{"compound": "calcium metagermanate (112̄0) surface", "space_group": "R3̄, rhombohedral", "system": "5.2 Å slab", "method": "DFT (r2SCAN)", "surface energy [J/m²]": 0.9}
{"compound": "PdMnP (100) surface", "space_group": "P4/nmm, tetragonal", "system": "3.6 Å slab", "method": "HSE12s", "remark": "doubtful: it includes the strain energy of another functional's geometry", "surface energy [J/m²]": 0.1}
{"compound": "CuAu (001) surface", "space_group": "I4₁/amd, tetragonal", "system": "12.0 Å slab", "method": "r2SCAN+D3(BJ)-ATM", "surface energy [J/m²]": 1.5}
{"compound": "CsCl-type TlLa (110) surface", "system": "11.1 Å slab", "method": "hybrid DFT (HSE06)", "remark": "doubtful: it includes the strain energy of another functional's geometry", "surface energy [J/m²]": 0.8}
{"compound": "CuRbO₂ (100) surface", "space_group": "Cmcm, orthorhombic", "system": "7.3 Å slab", "method": "SevenNet-l3i5 (machine-learned potential)", "surface energy [J/m²]": 0.2}
{"compound": "In₂NAs (110) surface", "space_group": "Pmc2₁, orthorhombic", "system": "16.9 Å slab", "method": "DFT (r2SCAN)", "surface energy [J/m²]": 0.5}
{"compound": "K2VCl3F", "space_group": "Immm", "system": "(010) surface, 7.3 Å film", "method": "PET-OMat-S+D3(BJ) (machine-learned potential)", "remark": "not the ground state", "surface energy [J/m²]": 0.4}
{"compound": "BiAgMg (110) surface", "space_group": "F4̄3m, cubic", "system": "16.4 Å slab", "method": "DFT (LDA)", "remark": "doubtful: it includes the strain energy of another functional's geometry", "surface energy [J/m²]": 0.7}
{"compound": "Bi4S5Se", "space_group": "C2/m", "system": "(010) surface, 8.1 Å film", "method": "PBEsol+D3", "remark": "doubtful: it includes the strain energy of another functional's geometry", "surface energy [J/m²]": 0.5}
{"compound": "TaO", "space_group": "Pm-3m", "system": "(110) surface, 6.9 Å film", "method": "DFT (r2SCAN)", "surface energy [J/m²]": 3.0}
{"compound": "HfZr2Ru3", "space_group": "P-3m1", "system": "(10-10) surface, 7.9 Å film", "method": "hybrid DFT (HSE06)", "remark": "doubtful: it includes the strain energy of another functional's geometry", "surface energy [J/m²]": 2.7}
{"compound": "CaIrB", "space_group": "C2/m", "system": "(100) surface, 10.4 Å film", "method": "DFT (r2SCAN)", "surface energy [J/m²]": 1.9}
{"compound": "Ti5MoZn4", "space_group": "P4/mmm", "system": "(110) surface, 8.9 Å film", "method": "hybrid DFT (HSE06)", "remark": "doubtful: it includes the strain energy of another functional's geometry", "surface energy [J/m²]": 2.1}
{"compound": "V2W5", "space_group": "C2/m", "system": "(001) surface, 13.7 Å film", "method": "r2SCAN+SOC", "remark": "doubtful: it includes the strain energy of another functional's geometry", "surface energy [J/m²]": 4.0}
{"compound": "Al₂Ag₂Co (112̄0) surface", "space_group": "R3m, rhombohedral", "system": "8.4 Å slab", "method": "EAM (force field)", "surface energy [J/m²]": 1.2}
{"compound": "BiGa₃ (101̄0) surface", "space_group": "P6₃/mmc, hexagonal", "system": "17.1 Å slab", "method": "DFT (r2SCAN)", "remark": "doubtful: it includes the strain energy of another functional's geometry", "surface energy [J/m²]": 0.3}
{"compound": "AlYN₂ (010) surface", "space_group": "Pna2₁, orthorhombic", "system": "3.5 Å slab", "method": "sX-LDA", "remark": "doubtful: it includes the strain energy of another functional's geometry", "surface energy [J/m²]": 1.5}
{"compound": "Ga₃InCu (010) surface", "space_group": "P2₁/m, monoclinic", "system": "3.9 Å slab", "method": "HSEsol", "remark": "doubtful: it includes the strain energy of another functional's geometry", "surface energy [J/m²]": 0.8}
{"compound": "Cr2FeAl", "space_group": "F-43m", "system": "(110) surface, 6.0 Å film", "method": "mBEEF", "remark": "doubtful: it includes the strain energy of another functional's geometry", "surface energy [J/m²]": 2.1}
{"compound": "Zr4N", "space_group": "Cmce", "system": "(110) surface, 11.1 Å film", "method": "DFT (r2SCAN)", "surface energy [J/m²]": 2.3}
{"compound": "ZrTiPt2Si2", "space_group": "Pmc21", "system": "(010) surface, 7.4 Å film", "method": "DFT-PBEsol", "surface energy [J/m²]": 2.5}
{"compound": "Mo₄Zr (100) surface", "space_group": "I4/m, tetragonal", "system": "14.3 Å slab", "method": "MACE-MPA-0 (machine-learned potential)", "surface energy [J/m²]": 2.5}
{"compound": "GaAlN2", "space_group": "Pna21", "system": "(100) surface, 8.2 Å film", "method": "DFT (r2SCAN)", "surface energy [J/m²]": 2.1}
{"compound": "CuTa2O6", "space_group": "Imm2", "system": "(100) surface, 11.3 Å film", "method": "DFT (r2SCAN)", "surface energy [J/m²]": 1.1}
{"compound": "MgLiBN₂ (100) surface", "space_group": "I4̄m2, tetragonal", "system": "15.1 Å slab", "method": "SevenNet-0 (machine-learned potential)", "surface energy [J/m²]": 0.6}
{"compound": "Hf2Zr3N4", "space_group": "P-3m1", "system": "(10-11) surface, 5.4 Å film", "method": "DFT (r2SCAN)", "surface energy [J/m²]": 2.2}
{"compound": "Ni₂Co (100) surface", "space_group": "C2/c, monoclinic", "system": "8.0 Å slab", "method": "DFT-PBEsol", "surface energy [J/m²]": 2.4}
{"compound": "Sc₄CNO₂ (100) surface", "space_group": "I4/mmm, tetragonal", "system": "9.0 Å slab", "method": "DFT (r2SCAN)", "surface energy [J/m²]": 1.2}
{"compound": "SnNiSb (0001) surface", "space_group": "R3̄m, rhombohedral", "system": "21.1 Å slab", "method": "MACE-MPA-0 (machine-learned potential)", "surface energy [J/m²]": 0.4}
{"compound": "Hg₂CdSe₂Te (100) surface", "space_group": "Cmc2₁, orthorhombic", "system": "13.2 Å slab", "method": "DFT-PBEsol", "surface energy [J/m²]": 0.2}
{"compound": "Sc₂SbTe (110) surface", "space_group": "P4/mmm, tetragonal", "system": "5.8 Å slab", "method": "DFT (LDA)", "remark": "doubtful: it includes the strain energy of another functional's geometry", "surface energy [J/m²]": 0.6}
{"compound": "Au₂PdLa₃Mg₃ (101̄0) surface", "space_group": "P6̄2m, hexagonal", "system": "13.4 Å slab", "method": "MACE-MPA-0 (machine-learned potential)", "surface energy [J/m²]": 0.8}